Computed values

crystal & symmetry & method & ΔHf [eV per atom] \\
\hline
YRhH₆ & No. 166 & PBEsol & -0.46 \\